Compound & Symmetry & System & Theory & Volume [Å³/atom] \\
\hline
TaNiB & Cmcm & at a pressure of 8 GPa & PET-OMat-S (machine-learned potential) & 11 \\
InSbS$_{2}$ & C2/m & - & DFT (PBEsol) & 26 \\